transition-state theory on rev-vdW-DF2//r2SCAN+rVV10 (no better than guessing on published processes) run on adsorbate-free TiN(100) versus a-Si3N4 with coverages of 4.3 NH2 nm⁻² and 4.3 NH nm⁻², initial uptake of bis(ethylcyclopentadienyl)ruthenium after the inhibitor butyltrihydroxysilane (100 Pa; a layer with a one-molecule gap in each cell wherever it stays), under 10 Pa of precursor (remark: this method missed its lab check on sticking probabilities; first steps on ideal surfaces, not a film's selectivity; one patch of a glass that a learned potential made; the limits are for a further step that takes 1 s or no time; the slab has a lower form; this approach missed its lab check on selectivity; uptake on Si3N4 may be too high; uptake on TiN(100) may be too low) finished: lower limit of log10 of the uptake rate on TiN(100) over that on Si3N4 at 150 °C = -54.6, upper limit of log10 of the uptake rate on TiN(100) over that on Si3N4 at 150 °C = -51.7